Calculated properties

ωB97M-V//ωB97X-D3(BJ) run on bond cleavage in isolated GeH2(CO)⁻ giving GeH2⁻ + CO (remark: not checked against measurements) finished: dissociation energy (T = 0 K) = 0.17 eV
ωB97M-V//ωB97X-D3(BJ) run on gas-phase dissociation HfCp2(NH2)2⁺ → HfCp2(NH2) + NH2⁺ (remark: not checked against measurements) finished: dissociation energy (T = 0 K) = 7.60 eV
ωB97M-V//ωB97X-D3(BJ) run on gas-phase reaction ZnCl2⁻ → ZnCl + Cl⁻ (remark: not checked against measurements) finished: dissociation energy (T = 0 K) = 1.92 eV
ωB97M-V//ωB97X-D3(BJ) run on the gas-phase dissociation SnF2⁺ → SnF + F⁺ (remark: not checked against measurements) finished: dissociation energy (T = 0 K) = 11.59 eV